chlorine-terminated Si(001)-2×1 surface with one carbon atom just beneath the reaction site, reaction SiH4(g) + Cl* → H* + SiH3Cl(g) (exchange with a surface group; the two bonds swap partners) at a surface Si atom, periodic surface cell, 2.36 nm²
functional: ωB97M-V//r²SCAN+rVV10
remark: not checked against measurements
adsorption energy before reaction (negative if bound): -0.17 eV
reaction energy (from the separated reactants to the separated products): -0.04 eV
reaction energy (from the separated reactants to the adsorbed products, before desorption): -0.29 eV
desorption energy of the gaseous product: 0.25 eV

H-terminated Si(100)-(2×1) with one H per dimer atom, reaction Si-H* + SiMe3(NEt2) → Si-SiMe3* + HNEt2 (ligand exchange on a hydrogen-ended surface), periodic surface cell, 1.18 nm²
functional: HSE06-D3(BJ)//r²SCAN+rVV10
remark: not checked against measurements
adsorption energy before reaction (negative if bound): -0.69 eV
reaction energy (from the separated reactants to the separated products): -0.20 eV
reaction energy (from the separated reactants to the adsorbed products, before desorption): -0.59 eV
desorption energy of the gaseous product: 0.38 eV

clean (110) InP, reaction AsH2C(CH3)3(g) → AsHC(CH3)3* + H* (dissociative adsorption; AsHC(CH3)3 goes to the In atom and H to the P atom) at two bonded surface atoms (bare In and bare P), slab area 1.47 nm² per cell
functional: HSE06-D3(BJ)//r²SCAN+rVV10
remark: not checked against measurements
adsorption energy before reaction (negative if bound): -1.23 eV
reaction energy (from the separated reactants to the product): -1.35 eV

bare Ir(111), etch step HF(g) → F (on 1 Ir) + H (on 1 Ir) (HF breaking its H-F bond), 1.02 nm² cell
functional: RPBE//r²SCAN+rVV10
remark: not checked against measurements
adsorption energy before reaction (negative if bound): 0.11 eV
reaction energy (from the separated reactants to the product): 0.27 eV

α-AlF3(01-12) with one extra AlF3 formula unit, ligand transfer F* + BCl3 → Cl* + BFCl2, which hands Cl to the added Al atom (originally bonded to 5 F), 1.92 nm^2 surface supercell
functional: HSE06-D3(BJ)//r²SCAN+rVV10
remark: not checked against measurements
adsorption energy before reaction (negative if bound): -0.97 eV
reaction energy (from the separated reactants to the separated products): -0.32 eV
reaction energy (from the separated reactants to the adsorbed products, before desorption): -0.71 eV
desorption energy of the gaseous product: 0.39 eV

MgCl2 (10-14) surface, ligand transfer Cl* + H(Me2amd) → Me2amd* + HCl (Me2amd = N,N'-dimethylacetamidinate), which hands Me2amd to a top Mg atom (originally bonded to 5 Cl), 1.56 nm^2 surface supercell
functional: ωB97M-V//r²SCAN+rVV10
remark: not checked against measurements
adsorption energy before reaction (negative if bound): -1.51 eV
reaction energy (from the separated reactants to the adsorbed products, before desorption): 0.33 eV
reaction energy (from the separated reactants to the separated products, in the surface's lowest form found): 0.33 eV

fluorinated α-phase Al2O3(0001) with 10.2 F per square nanometre, ligand transfer F* + Al(CH3)3 → CH3* + AlF(CH3)2, which hands CH3 to a top Al atom (originally bonded to 2 O and 2 F), 1.37 nm^2 surface supercell
functional: rev-vdW-DF2//r²SCAN+rVV10
remark: not checked against measurements; the starting site has a lower form
adsorption energy before reaction (negative if bound): -1.24 eV
reaction energy (from the separated reactants to the separated products): -0.48 eV
reaction energy (from the separated reactants to the adsorbed products, before desorption): -1.40 eV
desorption energy of the gaseous product: 0.92 eV

amorphous SiO2 with 4.1 OH per nm², reaction O-H* + SiMe3(OEt) → O-SiMe3* + EtOH (first ligand exchange), 1.45 nm² cell
functional: ωB97M-V//r²SCAN+rVV10
remark: not checked against measurements; one patch of a glass that a learned potential made
adsorption energy before reaction (negative if bound): -1.04 eV
reaction energy (from the separated reactants to the separated products): -0.49 eV
reaction energy (from the separated reactants to the adsorbed products, before desorption): -1.16 eV
desorption energy of the gaseous product: 0.67 eV

GaN(0001), with OH on three in four of the top Ga atoms and H2O on the rest, reaction O-H* + Hf(NMe2)4 → O-Hf(NMe2)3* + HNMe2 (first ligand exchange), periodic surface cell, 1.05 nm²
functional: RPBE//r²SCAN+rVV10
remark: not checked against measurements; the polar slab has an unscreened field
adsorption energy before reaction (negative if bound): 1.39 eV

H/Ge(001)-(2×1), H-covered everywhere but the reaction site, reaction SiH3Cl(g) → SiH3* + Cl* (dissociative adsorption) at the two atoms of one dimer (bare Ge and bare Ge), periodic surface cell, 2.56 nm²
functional: RPBE//r²SCAN+rVV10
remark: not checked against measurements
adsorption energy before reaction (negative if bound): 0.04 eV
reaction energy (from the separated reactants to the product): -0.87 eV

clean (001) surface of silicon with 2×1 periodicity, reaction Si2H6(g) → Si2H5* + H* (dissociative adsorption; Si2H5 goes to the Ga atom and H to the Si atom) at the two atoms of one dimer (bare Si and bare Ga), periodic surface cell, 2.36 nm²
functional: RPBE//r²SCAN+rVV10
remark: not checked against measurements
adsorption energy before reaction (negative if bound): 0.08 eV
reaction energy (from the separated reactants to the product, at the best site found): -1.00 eV

clean α-MoO3(010), ligand transfer O* + BBr3 → O-BBr2* + Br*, which hands Br to a top Mo atom (originally bonded to 6 O), 1.29 nm^2 surface supercell
functional: RPBE//r²SCAN+rVV10
remark: not checked against measurements; its electronic state is in doubt; the slab may be too thin
adsorption energy before reaction (negative if bound): 0.75 eV